First-principles data

compound & case & method & remark & result \\
\hline
gaseous TaFI4 & - & ωB97X-D3(BJ) & - & permanent dipole moment 0.38 D \\
gaseous Sc(N(CH3)2)2(HCOO) & - & ωB97X-D3(BJ) & - & permanent dipole moment 0.05 D \\
gaseous PtH(CH3)2(SH) & - & ωB97X-D3(BJ) & a species has a lower, rearranged form & permanent dipole moment 3.01 D \\
gaseous Fe(C17H29)(C7H19Si2) (C17H29 has SMILES CC(C)(C)c1cc(C(C)(C)C)[c-](C(C)(C)C)c1, C7H19Si2 has SMILES C[Si](C)(C)[CH-][Si](C)(C)C) & from the crystal with space group P21/c, 4 formula units per primitive cell & rev-vdW-DF2 & - & total dipole moment 1.86 D; d_avg(Fe–C) 2.191 Å \\
gaseous Co(vtms)(CO)2(NO) & name: dicarbonyl(nitrosyl)(vinyltrimethylsilane)cobalt & ωB97M-V without VV10//ωB97X-D3(BJ) & spin-contaminated & total dipole moment 2.34 D \\
gaseous Rh(CH2CHCH2)(SiH2Cl)Cl(CO) & - & ωB97X-D3(BJ) & - & permanent dipole moment 3.86 D \\
gaseous Pt(CH2CHCH2)(CH3S) & - & ωB97X-D3(BJ) & - & permanent dipole moment 3.51 D \\
gaseous Mo(GeH2Cl)Cl4 & - & ωB97X-D3(BJ) & - & permanent dipole moment 3.21 D \\
gaseous BMe3(PMe3) & name: trimethyl(trimethylphosphine)boron & ωB97M-V without VV10//ωB97X-D3(BJ) & - & total dipole moment 4.94 D \\
gaseous Sc(NMe2)2(OH) & name: bis(dimethylamido)(hydroxo)scandium & ωB97M-V without VV10//ωB97X-D3(BJ) & - & total dipole moment 0.29 D \\
gaseous Sc(OH)2Br & - & ωB97X-D3(BJ) & - & permanent dipole moment 3.92 D \\
gaseous W(C5H4tBu)2Cl2 & from the crystal with space group P21, hypothetical packing copied from the Mo analogue & rev-vdW-DF2 & - & total dipole moment 6.47 D; minimum harmonic wave number 36 1/cm; d_avg(W–Cl) 2.457 Å; d_avg(W–C) 2.320 Å \\